Task: estimate the HSE06 hybrid DFT result for monoclinic Na3Li5S4 [Pm, No. 6] (remark: doubtful: the cell and its end members may not have kept one structure).
Answer: energy of mixing from Li2S and Na2S in the Pnma structure 28.05 meV/atom